First-principles data

compound, symmetry, system, theory, result
ScZr4N5, "I4/m, No. 87", -, "r2SCAN, with independent particles", extinction coefficient k of the film at 365 nm 0.48; index of refraction of the film at 365 nm 1.58
PtIn6Ge2O9, "Fm-3m, No. 225", -, BSE on r2SCAN, O K-edge XLD 0.00 Mb; energy of the first O K-edge peak below the conduction band minimum (BSE) -0.6 eV
HgGaSbTe, "R3m, No. 160", -, r²SCAN, net magnetic moment μ 0.0 μ_B/atom
AcVO4, "P2_1/c, No. 14", (130)-oriented surface, r2SCAN+rVV10, E_surf 0.8 J/m^2